Calculated properties

crystal & system & functional & remark & result \\
\hline
amorphous InGaZnO4 (cooled at 270 K/ps) & Ga atom (bonded to 4 O; 3.57 Å from the defect) at an O vacancy holding one H (charge +1; as H on metal; the missing O was bonded to 2 In and 2 Zn; nearest metals Zn at 2.0 Å, Zn at 2.0 Å, In at 2.1 Å, Zn at 3.2 Å and Ga at 3.3 Å) & HSE06 on r2SCAN geometries & such values missed their lab check; a learned potential made the glass; includes a lasting rearrangement of the glass & ⁷¹Ga quadrupole coupling C_Q (eQV_zz/h) 12.5 MHz \\
oxygen vacancy in amorphous indium–gallium–zinc oxide (In:Ga:Zn atomic ratio 2:3:1) & 174-atom sample no. 4, Fermi level at the conduction band minimum, against ½O2 & HSE06 (relaxed in HSE06) & a learned potential made the glass; not checked against measurements; corrected for the glass's own relaxation & ΔEf(min) + ΔEm(long-range) for charge state +2 3.66 eV \\